DFT results

* barium hexafluorogermanate (space group No. 166), electrons: HSE06 + spin-orbit coupling thermoelectric power at room temperature and a carrier density of 1e+18 cm⁻³ -421 μV/K, thermoelectric power at room temperature and a carrier density of 1e+19 cm⁻³ -229 μV/K, thermoelectric power at room temperature and a carrier density of 1e+20 cm⁻³ -78 μV/K